Formula	Space group	Case	Method	Remark	Result	experiment
SrCu4Ag	F-43m, No. 216	-	r²SCAN	-	electronic density of states near the Fermi level (within about 0.2 eV) 0.556 states/eV per atom; direction-averaged Drude plasma frequency 4.458 eV; ⟨ρλ⟩ (orientational average) 15.26 10⁻¹⁶ Ω m²	-
BaZrV2O8	P-3m1, No. 164	-	r²SCAN	-	electron band mass 1.14 m_e	-
RaAuSeF	P4/nmm, No. 129	-	mTASK	-	calculated band gap Eg 1.2 eV	-
Au3SbSe4	I-42m	-	MS-PBEl	-	volume per atom 27 Å³/atom	-
Ag2RbPS4	I-42m, No. 121	-	r²SCAN	-	εs 9	-
MnSb2	I4/mcm, No. 140	-	MACE-MPA-0 (machine-learned potential)	-	G_Hill 25.89 GPa; VRH-averaged elastic modulus E 66.23 GPa; C11 95.37 GPa; C12 29.77 GPa; C13 28.06 GPa; C33 87.20 GPa	-
MgPO3	R-3, No. 148	-	GGA-PBEsol	without LO-TO splitting	highest phonon wavenumber at q = 0 (without LO–TO splitting) 733 cm^-1	-
Mn3Sn	Pm-3m, No. 221	-	r²SCAN	not the ground state	electronic density of states near the Fermi level (within about 0.2 eV) 1.078 states/eV per atom; mean Fermi speed 3.283 10⁵ m/s; spin polarisation near the Fermi level -64.59 %; highest spin moment of any atom 3.842 Bohr magnetons	Mn3Sn (phase not stated): ordered moment 3 μB (for Mn, approximate, non-collinear 120 degree order)
Ca2Fe4B4ON	Cmmm	-	GGA-PBEsol	-	volume per atom 10 Å³/atom	-
Sc3HfZr2Ru6	Immm, No. 71	-	r²SCAN	-	E_f -0.7 eV per atom	-
GaAlAs2	P2/m, No. 10	-	HISS	-	calculated lowest direct bandgap 0.968 eV	-
LiHg2AlSe4	I-4, No. 82	+3% (110) biaxial strain	GGA-PBEsol	-	volume per atom 26 Å³/atom	-
ZrSn3O8	Pmmm, No. 47	-	GGA-PBEsol	without LO-TO splitting	highest phonon wavenumber at q = 0 (without LO–TO splitting) 752 cm^-1	-
Sc2GaAl3N6	P3m1, No. 156	-	r2SCAN+rVV10	-	electron band mass 0.53 m_e	-
ZrGaSi	P-6m2	-	r²SCAN	-	density 6.116 g cm⁻³; mean distance to the closest neighbouring atom 2.547 Å; unit-cell parameter a 4.060 Å; c 3.595 Å; mean bond length between the Ga site and its 3 nearest neighbours 2.344 Å	-
NbRhCu4	F-43m, No. 216	-	MACE-MPA-0 (machine-learned potential)	-	volume per atom 13 Å³/atom	-